Calculations on Nb substituting for Si in Ag2ZnSiO4 in Pc (1 in 4) with LDA+U yield a calculated largest E_g near the Fermi energy of 0.465 eV and a calculated energy gap between occupied and unoccupied states of 0.000 eV.
Calculations on substitutional Sr on the K site (Sr_{K}) in potassium gold copper arsenide K4AuCuAs2 in No. 12 (site fraction 1/16) with HSE06 yield a calculated largest E_g near the Fermi energy of 1.492 eV and a calculated energy gap between occupied and unoccupied states of 0.000 eV.